{"compound": "Ti4Ni5Sb5", "space_group": "#82", "system": "(310) face, NM calculation", "method": "r2SCAN", "workfunction [eV]": 4.13}
{"compound": "CaNb2O4", "space_group": "Cmcm", "system": "(001) surface", "method": "r2SCAN", "workfunction [eV]": 2.12}
{"compound": "HfZn", "space_group": "#221", "system": "(221) face", "method": "r2SCAN", "workfunction [eV]": 4.00}
{"compound": "V2Re", "space_group": "#139", "system": "(211) face", "method": "r2SCAN", "workfunction [eV]": 4.05}
{"compound": "Sr4(CN2)N2", "space_group": "Pnma", "system": "(001) surface", "method": "r2SCAN+rVV10", "workfunction [eV]": 2.27}
{"compound": "Ni8In4TaTe8", "space_group": "#194", "system": "(10-10) face, NM calculation", "method": "r2SCAN+rVV10", "workfunction [eV]": 4.39}
{"compound": "CaCo2Pt2", "space_group": "#139", "system": "(101) face", "method": "r2SCAN", "workfunction [eV]": 2.87}
{"compound": "Hf2W3Ru", "space_group": "R-3m", "system": "(02-21) surface", "method": "r2SCAN", "workfunction [eV]": 4.32}
{"compound": "MgPdPtPb", "space_group": "Cmcm", "system": "(010) surface", "method": "PBEsol", "workfunction [eV]": 4.17}
{"compound": "Ba2Au2Ge", "space_group": "Immm", "system": "(011) surface", "method": "r2SCAN", "workfunction [eV]": 1.88}
{"compound": "Hf2Zr3TaC3N3", "space_group": "P2/m", "system": "(31-1) surface", "method": "r2SCAN", "workfunction [eV]": 2.72}
{"compound": "Pd2ZnSi", "space_group": "#4", "system": "(100) face", "method": "r2SCAN", "workfunction [eV]": 4.63}